Computed values

Formula	Space group	Case	experimental value	Theory	Remark	Result
Ba2IrPtO6	P-3m1	-	-	DFT (r2SCAN)	-	E_form -1.72 eV/atom
CoCu₂Sn	F-43m	on the lattice of Au2CoSn	-	BEEF-vdW	-	net magnetic moment μ 0.39 Bohr magnetons per atom
MoNi3	Pmmn	-	a = 5.06 Å (oP8, on the paper's own axes)	DFT (r2SCAN)	-	a 4.198 Å; cell parameter along the b axis 4.976 Å; unit-cell edge length c 4.420 Å; ρ_calc 9.785 g/cm^3; average nearest-neighbor distance 2.481 Å; shortest Mo–X distance (X any atom) 2.489 Å
FeCo2B	Pnma	-	-	DFT (PBEsol)	-	net magnetic moment μ 1.11 Bohr magnetons per atom
Ag₃P₁₁	Cm	-4.5% biaxial strain in the (001) plane, other dimensions held	-	hybrid DFT (HSE06)	-	calculated smallest valence-to-conduction band gap at the same k-point 1.806 eV
GeHgSr₂	Fm-3m	-	-	hybrid DFT (HSE06)	doubtful	optical extinction coefficient at a wavelength of 589 nm 3.830; optical extinction coefficient at a wavelength of 193 nm 1.890
Ni₂V	I4/mmm	-	-	DFT (r2SCAN)	-	ρ_calc 8.255 g/cm^3; average nearest-neighbor distance 2.449 Å; a 2.982 Å; unit-cell edge length c 7.614 Å; average V-site bond length (10 nearest neighbors) 2.472 Å
COS	R3m	at 6 GPa	-	DFT (LDA)	-	average volume per atom 14.0 Å3/atom